Computed values

The phosphorus–titanium complex (P_C–Ti_Si) in 4H-carborundum (4H polytype, charge 0, spin 1/2, on the quasi-cubic site of C and the quasi-cubic site of Si, about Cs symmetry, nucleus: Si with 4 C at 1.84 to 1.94 Å, 2.69 Å from the atom with the most spin, mean of 2 alike) was studied in DD-PBE0 on HSE06 geometries (remark: not fully relaxed; the isotropic part lacks core polarization), where its ²⁹Si isotropic hyperfine coupling constant equals -20.1 MHz and its b(²⁹Si) (A∥ = a + 2b) equals -0.85 MHz.